Formula; Space group; Theory; ω_max (r2SCAN) [cm-1]; Lowest r2SCAN phonon frequency at zone-boundary points q = G/2 (negative if imaginary) [cm-1]; Ratio of the upper to the lower edge of the first phononic band gap (r2SCAN, 1 if gapless)
eta-Hf3N2; R-3m; r2SCAN, harmonic; 540; 58; 2.118